Calculated properties

## SrCdSbH [P3m1, trigonal], on the lattice of SrZnSbH
DFT (r2SCAN) results
average nearest-neighbour interatomic distance: 2.250 Å
average first-shell bond length around the Cd site: 1.863 Å

## Nb6Cu3Ag [Amm2, orthorhombic], -2.25% biaxial strain in the (010) plane, other dimensions held
DFT (r2SCAN) results
average nearest-neighbour interatomic distance: 2.672 Å
distance from silver to the closest atom in its first coordination shell: 2.599 Å
distance from Ag to its farthest first-shell neighbor: 3.279 Å

## WPt3In2 [P4/mmm], on the lattice of WNi3In2
DFT (r2SCAN) results
average nearest-neighbour interatomic distance: 2.663 Å
mean Pt-site bond distance (CN = 12): 2.743 Å

## SrPbCu2O2Se2 [P3m1, trigonal], on the lattice of SrPbCu2O2S2
r2SCAN+rVV10 results
average nearest-neighbour interatomic distance: 2.112 Å
mean Se-site bond distance (CN = 3): 2.325 Å